Calculated properties

compound & system & method & remark & largest harmonic vibrational wave number ν̃ [cm^-1] \\
\hline
aqueous [Au(SO3)(H2O)]⁻ & linear, singlet, ligand bound by 1 S; ligand, in any protonation state: sulfite & B3LYP-D4/C-PCM with no outer waters & - & 3791 \\
[Zr(HPO$_4$)(H$_2$PO$_4$)(OH)(H$_2$O)$_4$] in water & pentagonal bipyramidal, singlet, ligand bound by 2 phosphoryl O, protonated at phosphoryl O ×3; ligand, in any protonation state: phosphate & B3LYP-D4/C-PCM with no outer waters & - & 3865 \\
[HfF$_4$(OH)$_2$]²⁻ dissolved in water & octahedrally coordinated, singlet spin state & B3LYP-D4/C-PCM with no outer waters & - & 3846 \\
aqueous [Hg(C2H8N2)(H2O)3]²⁺ & distorted square pyramidal, singlet, ligand bound by 2 amine N; ligand, in any protonation state: ethylenediamine & B3LYP-D4/C-PCM with no outer waters & - & 3832 \\
[Cu(CN)(H$_2$O)$_4$]⁺ in aqueous solution & square pyramidal, doublet, ligand bound by 1 C; ligand, in any protonation state: cyanide & B3LYP-D4/C-PCM with no outer waters & - & 3834 \\
aqueous [Sr(HPO4)(H2O)7] & square antiprismatic, singlet, ligand bound by 1 phosphoryl O, protonated at phosphoryl O; ligand, in any protonation state: phosphate & B3LYP-D4/C-PCM with no outer waters & - & 3849 \\
[Zn(C$_3$H$_5$O$_3$)(H$_2$O)$_5$]⁺ in aqueous solution & octahedral, singlet, ligand bound by 1 carboxyl O, protonated at alcohol O; ligand, in any protonation state: L-lactate & B3LYP-D4/C-PCM with no outer waters & - & 3827 \\
aqueous [Ag(NH3)2]⁺ & linear, singlet & B3LYP-D4/C-PCM with no outer waters & - & 3564 \\
aqueous-phase [Mn(HO$_2$)(H$_2$O)$_5$]2+ & octahedral, quintet, ligand bound by 1 O, protonated at O; ligand, in any protonation state: peroxide & B3LYP-D4/C-PCM with no outer waters & spin-contaminated & 3812 \\
[BiCl$_5$(H$_2$O)]²⁻ dissolved in water & octahedrally coordinated, singlet spin state & B3LYP-D4/C-PCM with no outer waters & - & 3823 \\
[Hg(C$_5$H$_7$O$_2$)(H$_2$O)]⁺ in aqueous solution & linear, singlet, ligand bound by 1 C; ligand, in any protonation state: acetylacetonate & B3LYP-D4/C-PCM with no outer waters & - & 3762 \\
aqueous-phase [Ce(C$_2$H$_6$O$_7$P$_2$)(H$_2$O)$_7$]2+ & tricapped trigonal prismatic, singlet, ligand bound by 2 phosphoryl O, protonated at alcohol O and phosphoryl O ×2; ligand, in any protonation state: 1-hydroxyethane-1,1-diphosphonate & B3LYP-D4/C-PCM with no outer waters & - & 3831 \\